Simulation summary

Substitutional gold on the silver site (Au_Ag) in ordered Cs1.5K0.5AgSb (Pm) (1/8 substitution) was studied in DD-PBE0, where its calculated maximum gap around the Fermi energy equals 1.857 eV and its calculated occupied-unoccupied gap equals 1.857 eV.
Within HSE, the (001) surface plane of Rb2TcBr2I4 (C2/m) (18.9 Å thin film) is found to have a density of states N(E) averaged over approximately EF ± 0.2 eV of 0.513 states/eV per atom.
Substitutional lead on the sodium site (Pb_Na) in Na2HgSe2 (I4/mmm) (1/10 substitution) was studied in optB86b-vdW, where its total magnetization of the cell equals 0.926 μ_B and its largest atomic spin magnetic moment equals 0.153 μ_B.
Within rev-vdW-DF2, the (11-20) surface of In5AsSb4 (R-3m) (4.2 Å film) is found to have a WF of 4.55 eV.
The (100) surface plane of Y2Ni2Ga (Immm) (4.1 Å thin film) was studied in HSE12s, where its calculated bandgap equals 0.00 eV.
ordered KYSiSe0.5S3.5 (P1) was studied in HSE, where its calculated bandgap equals 3.69 eV.
Within r²SCAN, RhPt5 (P4/mmm) is found to have a formation energy from the elements of -0.01 eV per atom.
Substitutional rubidium on the cesium site (Rb_Cs) in Cs2TaBr2I4 (C2/m) (1/8 substitution) was studied in r²SCAN, where its a equals 10.94 Å, its b equals 11.68 Å, its c-axis lattice parameter equals 8.002 Å, its average distance from the impurity site to the 12 nearest atoms equals 4.022 Å and its change in average atomic volume equals -0.628 %.
Within RS-DDH, substitutional tellurium on the nickel site (Te_Ni) in γ-nickel(II) orthosilicate (1/8 substitution) is found to have a calculated maximum gap around the Fermi energy of 1.833 eV, a calculated occupied-unoccupied gap of 1.833 eV, a total magnetization of the cell of 14 μ_B and a largest atomic spin magnetic moment of 1.710 μ_B.
Within MACE-MPA-0 (machine-learned potential), substitutional nickel on the rhodium site (Ni_Rh) (site 3 of 3) in Y4Rh3Pd (P4/mmm) (1/12 substitution) is found to have a ΔE_sub of 0.95 eV.
Within HSE, the (110) surface plane of Tl2RuCl2Br4 (C2/m) (17.0 Å thin film) (remark: doubtful: this k-mesh is coarse for a metal) is found to have an electron affinity χ of 5.57 eV.
Within PBEsol+D3(BJ), Li2SOH2 (Pmn21) (remark: doubtful: it includes the strain energy of another functional's geometry) is found to have a formation energy from the elements of -1.23 eV per atom.
Within GGA-PBEsol, Ti2Al (P-62m) is found to have a density of states N(E) averaged over approximately EF ± 0.2 eV of 0.715 states/eV per atom.
Substitutional lanthanum on the calcium site (La_Ca) (site 2 of 3) in ordered Sr0.375Ca0.625 (Cmmm) (1/20 substitution) was studied in GGA-PBEsol, where its density of states N(E) averaged over approximately EF ± 0.4 eV equals 1.353 states/eV per atom.
Within HSEsol, the (010) surface plane of PdGa3Sn (P2_1/m) (7.8 Å thin film) is found to have a density of states N(E) averaged over approximately EF ± 0.2 eV of 0.211 states/eV per atom.
1T-chromium ditelluride was studied in DFT-LDA, where its mean atomic volume equals 24.2 A^3/atom.
MgAg2TiSe4 (I-4) was studied in r²SCAN, where its θD^el equals 170.8 K.
A neutral silicon vacancy (Vac_Si) (next to 8 Mo and 2 Si) in TaVMo8Si6 (C2) (periodic cell with 32 atoms) was studied in HISS, where its density of states N(E) averaged over approximately EF ± 0.4 eV equals 0.462 states/eV per atom.
Within EAM (force field), AuAg4 (R-3m) is found to have an elastic modulus C44 of 26.40 GPa, a Voigt-Reuss-Hill Poisson ratio ν_VRH of 0.369, a polycrystalline P-wave velocity of 3.512 km s⁻¹, a transverse elastic wave velocity in the polycrystal of 1.600 km s⁻¹ and a θD^el of 208.9 K.
Within HSE, substitutional bromine on the sulfur site (Br_S) (site 1 of 3) in silver thioarsenate (Pmn2_1) (1/16 substitution) is found to have a ΔE_sub of 0.11 eV.
Within HSE, Hf2Ti3CN4 (I4mm) is found to have a density of states N(E) averaged over approximately EF ± 0.4 eV of 0.301 states/eV per atom.
The (10-10) surface plane of SrAu6Ge (R-3m) (9.9 Å thin film) was studied in HISS, where its density of states N(E) averaged over approximately EF ± 0.2 eV equals 0.250 states/eV per atom.
Within optB88-vdW, a neutral tellurium-on-niobium antisite (Te_Nb) in ZrNbTe4 (P-3m1) (periodic cell with 24 atoms) is found to have a density of states N(E) averaged over approximately EF ± 0.4 eV of 0.535 states/eV per atom.
Within MACE-MPA-0 (machine-learned potential), the (001) surface plane of Ni8ZnSi2 (Immm) (10.6 Å thin film) is found to have a surface energy γ of 2.19 J m⁻².
Within DFT-LDA, a neutral germanium vacancy (V_Ge) in GeSi2 (I4_1/amd) (supercell of 30 atoms, under germanium-rich conditions) (remark: doubtful: it includes the strain energy of another functional's geometry) is found to have an energy of formation of 3.68 eV.
Within r2SCAN+rVV10, substitutional ruthenium on the tin site (Ru_Sn) in stannite Cu2HgSnSe4 (1/5 substitution) is found to have a total magnetization of the cell of 0.000 μ_B and a largest atomic spin magnetic moment of 0.000 μ_B.
zinc metasilicate (Ibam) was studied in r²SCAN (remark: doubtful: the cells may differ in a second way, such as a distortion that only some of them made, so their differences needn't come from the stated change), where its hole effective mass mh* harmonically averaged over directions equals 1.581 mₑ.
Within N12, a neutral titanium vacancy (V_Ti) in TiMn2Al (Fm-3m) (32-atom host supercell, chemical potentials taken from the elemental phases) (remark: doubtful: it includes the strain energy of another functional's geometry) is found to have an energy of formation of 3.60 eV.
Within rVV10, a sheet of Mo2S2SeTe (Pm) (1 layer) is found to have a CBM effective mass of 0.60 mₑ.
Within SevenNet-l3i5 (machine-learned potential), the (101) surface plane of NbPt3Al2 (P4/mmm) (5.5 Å thin film) is found to have a surface energy γ of 1.39 J m⁻².
Within GGA-PBEsol, the (10-11) surface plane of Nb2Mo3 (R-3m) (11.2 Å thin film) is found to have a surface energy γ of 3.31 J m⁻².
Substitutional indium on the germanium site (In_Ge) (4-fold site) in Ge2TeS2 (Cc) (1/12 substitution) was studied in HSE (remark: doubtful: it includes the strain energy of another functional's geometry), where its ΔE_sub equals 0.24 eV.